First-principles data

- α-Al2O3 (0001) (hydroxylated, bridging OH: 15.3 nm⁻²), surface O atom (bonded to H and 2 Al, and to Ru of the adsorbate; donating 2 H bonds to O; 0.1 Å above the adsorbate-free surface's top heavy atom) beside the adsorbed product of the step Ru(dmbd)(CO)3 → Ru(dmbd)(CO)2* + CO (dmbd = 2,3-dimethylbutadiene), at a coverage of 0.73/nm²: r2SCAN on r2SCAN+rVV10 geometries (remark: the product may have lower forms) ground-state QTAIM charge of O -1.44 e, Bader atomic charge q(O) in the core-hole final state, hole charge counted -0.92 e
- hydroxylated monoclinic HfO2(-111), with 2.3 terminal OH and 2.3 bridging OH per nm², surface O atom (bonded to 2 H and Hf; donating an H bond to O; 0.4 Å above the adsorbate-free surface's top heavy atom) beside reacted CF3COOH (split into C2F3O2 (on Hf) and H (on O)), coverage 0.76 per nm²: r2SCAN on r2SCAN+rVV10 geometries (remark: other products may be lower) ground-state QTAIM charge of O -1.32 e, Bader atomic charge q(O) in the core-hole final state, hole charge counted -0.98 e
- α-cristobalite SiO2(101) surface with 4.9 single silanol groups per nm², surface O atom (bonded to H and Si, and to Hf of the adsorbate; level with the adsorbate-free surface's top heavy atom) beside the adsorbed product of the step O-Hf(NEtMe)3* + Me2NNH2 → O-Hf(NEtMe)2(NHNMe2)* + HNEtMe (earlier: Hf(NEtMe)4 binds at O-H and loses NEtMe as HNEtMe), at a coverage of 0.61/nm²: r2SCAN on r2SCAN+rVV10 geometries (remark: the product may have lower forms) ground-state QTAIM charge of O -1.51 e, Bader atomic charge q(O) in the core-hole final state, hole charge counted -0.94 e
- IGZO (InGaZnO4) (No. 10), aluminum–fluorine complex (Al_Ga–F_i), row-ordered Ga/Zn, charge state -1: r²SCAN ⟨q_Bader⟩ over 2 O atoms at 1.9 Å from the defect centre -1.40 e, Bader effective charge of an individual O atom at a distance of 2.0 Å from the defect center -1.38 e, ⟨q_Bader⟩ over 2 Zn atoms at 2.5 Å from the defect centre 1.38 e, Bader effective charge of an individual O atom at a distance of 2.5 Å from the defect center -1.37 e, Bader effective charge of an individual O atom at a distance of 2.8 Å from the defect center -1.42 e, ⟨q_Bader⟩ over 3 O atoms at 3.1 Å from the defect centre -1.28 e
- ordered Hf0.5Zr0.5O2 (No. 7), vacancy–hydrogen complex (V_Zr–H_i), polar orthorhombic phase, Hf and Zr in alternate (001) planes, charge -1, atom: O with 1 H at 0.98 Å and 2 Hf at 2.09 to 2.15 Å, 1.0 Å from the defect: r²SCAN O Bader charge q (ground state) -1.35 e, change in O Bader charge relative to the perfect crystal -0.03 e
- wurtzite zinc oxide, sodium–sulfur complex (Na_Zn–S_O), charge +3, atom: O with 1 S at 1.63 Å, 2 Zn at 2.13 to 2.15 Å and 1 Na at 2.29 Å, 1.5 Å from the defect: r²SCAN O Bader charge q (ground state) -1.24 e, change in O Bader charge relative to the perfect crystal 0.03 e
- hydroxylated monoclinic ZrO2(-111), with 2.3 terminal OH, 2.3 bridging OH and 2.3 H2O per nm², surface O atom (bonded to H and 2 Zr; donating an H bond to O; 1.0 Å below the surface's top heavy atom; one of 3 alike): r2SCAN on r2SCAN+rVV10 geometries ground-state QTAIM charge of O -1.38 e, Bader atomic charge q(O) in the core-hole final state, hole charge counted -0.84 e
- beta-Ga2O3 (C2/m), Sc on Ga's site, charge 0, on the Ga site with 6 O at 1.94 to 2.07 Å, atom: O with 3 Ga at 1.86 to 2.07 Å and 1 Sc at 2.13 Å, 2.1 Å from the defect: r²SCAN O Bader charge q (ground state) -1.33 e, change in O Bader charge relative to the perfect crystal -0.02 e
- hydroxylated anatase TiO2(001) surface (4.7 terminal OH/nm²), surface O atom (bonded to H and 2 Ti; 1.1 Å below the adsorbate-free surface's top heavy atom) beside reacted MoF6 (split into F5MoO (with O from the slab, on Ti) and F (on Ti)), at a coverage of 0.78/nm²: r2SCAN on r2SCAN+rVV10 geometries (remark: the real surface's full reconstruction is left out; other products may be lower) ground-state QTAIM charge of O -1.26 e, Bader atomic charge q(O) in the core-hole final state, hole charge counted -0.81 e
- hexagonal La2O3 (P-3m1), Sn on La's site, charge -1, atom: O with 1 Sn at 2.19 Å and 3 La at 2.39 Å, 2.2 Å from the defect: r²SCAN O Bader charge q (ground state) -1.37 e, change in O Bader charge relative to the perfect crystal -0.01 e
- H-covered Ru(0001) (θ = 1 ML, fcc sites), O atom (in CH3O; bonded to C, and to 3 Ru of the surface) of reacted HCHO (turned into CH3O (with H from the slab, on Ru)), at a coverage of 0.99/nm²: r2SCAN on r2SCAN+rVV10 geometries (remark: other products may be lower) ground-state QTAIM charge of O -1.05 e, Bader atomic charge q(O) in the core-hole final state, hole charge counted -0.70 e, core-hole-induced increase in the adsorbate's Bader electron count (overestimates CT) 0.56
- rutile germanium dioxide (No. 136), gallium–vacancy complex (Ga_Ge–V_O), in the q = +1 charge state: r²SCAN ⟨q_Bader⟩ over 2 O atoms at 3.5 Å from the defect centre -1.27 e, Bader effective charge of an individual Ge atom at a distance of 3.6 Å from the defect center 2.60 e, Bader effective charge of an individual O atom at a distance of 3.7 Å from the defect center -1.27 e, Bader effective charge of an individual O atom at a distance of 4.2 Å from the defect center -1.30 e, Bader effective charge of an individual O atom at a distance of 4.7 Å from the defect center -1.31 e
- Pt (Fm-3m), O trapped at a vacancy, O next to 3 Pt: r²SCAN (remark: run without spin, though r2SCAN would give the crystal moments) q_Bader(O) -0.71 e, V_Bader(O) 9.2 Å³